First-principles data

Au2Ga2S3Se (space group C2, no. 5) (at the lattice parameters of Ag2Ga2S3Se) was studied in HISS, where its computed E_gap equals 2.05 eV.
Within r²SCAN+D3(BJ), InAlB2P4 (space group Pmm2, no. 25) (at 7.5 GPa) is found to have a computed E_gap of 0.42 eV.
Within DFT-PBEsol, NiAgIn (space group F-43m, no. 216) is found to have a computed E_gap of 0.00 eV.
K6OPo2 (space group P-3m1, no. 164) was studied in DFT-HSE06, where its computed E_gap equals 2.05 eV.
Within DFT-HSE06, PbO2 (space group C2/m) (+3% uniaxial strain along [010], other dimensions held) (remark: doubtful) is found to have a computed E_gap of 0.59 eV. Experimentally, unstrained PbO2 (β, P42/mnm) has an optical gap of 1.7 eV.
Rb2SCl6 (space group Fm-3m) (+1% uniaxial strain along [111]) was studied in PBEsol+D3(BJ), where its computed E_gap equals 1.94 eV.
YTi2N3 (space group P-3m1, no. 164) (at the lattice parameters of YZr2N3) was studied in DFT-HSE06, where its computed E_gap equals 0.00 eV.
V3MoSi2 (space group Fmm2, no. 42) was studied in DFT-HSE06, where its computed E_gap equals 0.00 eV.
La6As3P (space group Cm, no. 8) (uniaxial strain ε = +0.5% along [100]) was studied in DFT-HSE06, where its computed E_gap equals 0.00 eV.
BaHOBr (space group P63mc, no. 186) (at the lattice parameters of SrHOBr) was studied in HSEsol+SOC, where its computed E_gap equals 6.00 eV.
Zr6Ti4AgAu (space group I4/mmm, no. 139) was studied in optB86b-vdW, where its computed E_gap equals 0.00 eV.
Within v2-sregTM, PbGeO4 (space group Pnc2) (on the lattice of SnGeO4) is found to have a computed E_gap of 1.02 eV.